Q: What does r²SCAN give for SrPdZnGe2 (I-4m2)?
A: The states at the Fermi level per eV per atom of its element (Sr 4d) is 0.27, the states at the Fermi level per eV per atom of its element (Pd 4d) is 0.27, the states at the Fermi level per eV per atom of its element (Zn 3d) is 0.014, the states at the Fermi level per eV per atom of its element (Ge 4s) is 0.041 and the states at the Fermi level per eV per atom of its element (Ge 4p) is 0.38.

Task: estimate the r²SCAN result for SnIn3 (Immm).
Answer: width of hyperbolic range 0.00 eV and mean interband ε2 from 800 to 2500 nm 72

Q: What does r2SCAN shifted to the HSE06 gap give for Na2C2 (sodium carbide) (Immm)?
A: The refractive index at long wavelengths is 1.63, the electronic permittivity is 2.65, the refractive index at 589 nm is 1.66, the birefringence at long wavelengths is 0.238, the birefringence at 589 nm is 0.262 and the Abbe number is 29.

Task: estimate the r²SCAN result for PdCo7 (P-6m2).
Answer: nearest neighbours (Co–Co) 2.44 Å and nearest neighbours (Co–Pd) 2.53 Å